DFT results

Calculations on the initial uptake of tris(acetylacetonato)iridium with no inhibitor on bare TiN(100) versus amorphous Si3N4 with 4.3 NH2 and 4.3 NH per nm² (precursor at 10 Pa) with transition-state theory on optB88-vdW//r²SCAN+rVV10 (no better than guessing on published processes) (remark: r2SCAN+rVV10 missed its lab check on sticking probabilities; first steps on ideal surfaces, not a film's selectivity; one patch of a glass that a learned potential made; the slab has a lower form; this approach missed its lab check on selectivity; uptake on TiN(100) may be too high) yield a log10(rate on TiN(100) / rate on Si3N4) at 150 °C of 13.7, a log10(rate on TiN(100) / rate on Si3N4) at 250 °C of 12.5 and a log10(rate on TiN(100) / rate on Si3N4) at 350 °C of 11.6.